First-principles data

Formula	Space group	System	Functional	Remark	Theoretical band gap [eV]	observed
RuCr2NbCN	Pm, No. 6	-	GGA-PBE	-	0.00	-
SnGeSi5C5	Cm, No. 8	-2% biaxial strain in the (001) plane	vdW-DF-cx	-	0.00	-
lead lanthanum titanium oxide PbLa2TiO6	R-3, No. 148	at 1.5 GPa	GGA-PBEsol	-	2.07	-
IrCu3Al8	C222	+1% biaxial strain in the (001) plane	GGA-PBE	-	0.00	-
gallium aluminum antimonide Ga6AlSb7	Imm2, No. 44	at 1.5 GPa	LAK	-	0.58	-
LiCuPbN2	P-4m2	at 12 GPa	LAK	-	0.00	-
SnS	Pnma	-1% uniaxial strain along [001]	GLLB-SC	-	1.04	unstrained SnS (Pnma): band gap = 1.07 eV
Pt2Ni2Ga3Al3 intermetallic	Pm, No. 6	-	RPBE	-	0.00	-
GeSi2O6	C222, No. 21	+1.6% uniaxial strain along [001]	PBE0@PBE	-	7.12	-
strontium calcium ruthenium oxide SrCaRu2O6	P4/mmm, No. 123	at 4 GPa	r²SCAN	-	0.00	-
Co4FePt3 intermetallic	I4/mmm, No. 139	+1% biaxial strain in the (001) plane	GGA-PBE	-	0.00	-
lanthanum yttrium scandium oxide LaYSc2O6	P-3m1, No. 164	-	GGA-PBE	-	3.35	-
Ni4MnAg3 intermetallic	I4/mmm, No. 139	-	WC	-	0.00	-
8H-zinc sulfide	P63mc, No. 186	+2% biaxial strain in the (0001) plane	HSE06@PBE	-	3.17	unstrained ZnS (8H, P63mc): band gap = 3.83 eV
β-stannous fluoride	P212121, No. 19	-	PBE0@PBE	-	4.79	-
lanthanum yttrium oxide La5YO9	Cm, No. 8	-3.6% biaxial strain in the (010) plane	r²SCAN	-	4.13	-
Pb2SSe	-	two-dimensional (2D) nanosheet, +2% biaxial strain in its plane	GGA-PBE	-	1.54	-
CdPSe3	R-3, No. 148	-1% biaxial strain in the (0001) plane	rev-vdW-DF2	-	1.15	unstrained CdPSe3 (rhombohedral, R-3): band gap = 2.28 eV
β-Si3N4	P63/m	+2% biaxial strain in the (10-10) plane, other dimensions held	GGA-PBE	-	3.73	unstrained Si3N4 (amorphous): band gap = 5.0 eV (298 K)
Sn2TiS2Se4	P3m1, No. 156	+2% uniaxial strain along [11-20]	DFT-LDA	-	0.00	-
Pt2ZnAg intermetallic	P4/mmm, No. 123	-2% biaxial strain in the (001) plane	GGA-PBEsol	-	0.00	-
barium tin titanium oxide Ba2SnTiO6	Amm2, No. 38	-	MS2	-	2.64	-
InGa2P2Sb	Imm2	-	GGA-PBE	doubtful: so small a gap may close between the k-points	0.08	-
Ga5Al3S8	P3m1	on the lattice of Ga5Al3Se8	PBE0@PBE	-	2.54	-
indium(III) telluride (In2Te3)	-	two-dimensional (2D) nanosheet, on the lattice of Sb2Te3	GGA-PBE	-	0.76	-
Ru9Rh	P-6m2	-	DFT-LDA	-	0.00	-
TiPtS2Se2	P2/m	on the lattice of ZrPtS2Se2	HSE	-	0.70	-
ilmenite CdSnO3	R-3	on the lattice of CaSnO3	HSE06@PBE	-	2.59	unstrained CdSnO3 (ilmenite, R-3): band gap = 3.07 eV
neighborite (sodium magnesium fluoride)	-	+2.25% biaxial strain in the (001) plane	PBEsol0	-	9.80	-
indium scandium aluminum nitride In3ScAl2N6	P31m, No. 157	-	HSE	-	2.46	-
cobalt zinc telluride CoZnTe2	P-3m1, No. 164	+1.5% uniaxial strain along [11-20], other dimensions held	RPBE	-	0.00	-
tetragonal hafnium oxide	-	-1% biaxial strain in the (110) plane	HSE06@PBE	-	6.45	unstrained HfO2 (phase not stated): band gap = 6.0 eV